Q: What does HSE06 give for the In-Si pair (In_Si–Si_i) in c-Si (charge 0, spin 1/2, about Cs symmetry, nucleus: Si with 5 Si at 2.33 to 2.56 Å, 2.56 Å from the atom with the most spin, mean of 2 alike) (remark: probably depends on the cell's size)?
A: The net spin on the atom (in its Voronoi cell) is 0.029 electrons, the net s spin on the atom (in its PAW sphere) is 0.004 electrons, the net p spin on the atom (in its PAW sphere) is 0.004 electrons and the net d spin on the atom (in its PAW sphere) is 0.003 electrons.